formula; symmetry; functional; remark; result
KTaCl6; No. 15; G0W0@r²SCAN; -; computed smallest vertical QP gap minus fundamental QP gap (G₀W₀ without e–h interaction) 0.02 eV
GdVC2; No. 194; r²SCAN; -; "max. atomic moment 7.02 Bohr magnetons; magnetic polarization J 1.64 T; magnitude of the spin polarisation of the Fermi-level density of states 8 %; FM stabilisation energy against the most favourable competing order 23.2 meV per magnetic atom"
Ba3P2Se8; No. 164; G0W0@r²SCAN (with r²SCAN's spin-orbit coupling added); -; "computed spin-orbit-corrected G0W0 minimum direct gap 2.10 eV; computed difference between the direct and fundamental band gaps (G0W0+SOC) 0.01 eV"
Li3Sc3Nb2C4; No. 166; PBEsol; metallic, and in good metals electrons carry most of the heat; "average sound velocity v_m 2.91 km/s; fastest elastic wave speed in any crystal direction 8.16 km/s; minimum sound velocity over all directions 2.00 km/s; Z_ac (polycrystalline) 19.2 MRayl; Cahill minimum thermal conductivity κ_min at room temperature 0.96 W m⁻¹ K⁻¹"
ZrMnIr2; No. 123; r²SCAN; -; average volume per atom 15.8 Å³/atom
CsInHfF6; No. 156; HSE06; -; computed band gap E_g 5.72 eV
ZnIn2SnN4; Pm; HSE06; -; computed E_g (direct) 0.21 eV
Sn; No. 12; PBE; -; net magnetic moment μ 0.00 μB/atom